DFT results

Formula, Case, Theory, Remark, Result
amorphous InGaZnO4, "In atom (bonded to 5 O; 3.92 Å from the defect) at interstitial H (charge -1; as H on metal; nearest metals Zn at 1.6 Å, Zn at 1.7 Å, In at 3.2 Å, In at 3.2 Å and Ga at 3.3 Å)", LAK on r²SCAN geometries, "such values missed their lab check, which had only other elements; a learned potential made the glass; usually not the lowest form at this charge", ¹¹⁵In nuclear quadrupole coupling constant (C_Q) -248 MHz
"model SiOCH: methylated a-SiO2, 2.8 Si-CH3 nm⁻², 1.4 OH nm⁻²", "reaction O-H* + RuCpEt(CO)2 → O-Ru(C5H5)(CO)2* + C2H6 (RuCpEt(CO)2 = dicarbonyl(cyclopentadienyl)(ethyl)ruthenium), 1.45 nm² cell, gas at 10 Pa", transition-state theory on optB88-vdW//r²SCAN+rVV10, r2SCAN+rVV10 missed its lab check on sticking probabilities; a lower path may exist; one patch of a glass that a learned potential made; the slab may have a lower form; with estimated vibrations, "log10 of the net rate per site in s⁻¹ at 150 °C, for this reaction in the absence of competing ones -8.2; log10 of the net rate per site in s⁻¹ at 250 °C, for this reaction in the absence of competing ones -6.9; log10 of the net rate per site in s⁻¹ at 350 °C, for this reaction in the absence of competing ones -6.0; log10 of the net rate per site in s⁻¹ at 450 °C, for this reaction in the absence of competing ones -5.3"